First-principles data

Li7SbO6 in R3 | RPBE | theoretical minimum direct band gap 2.953 eV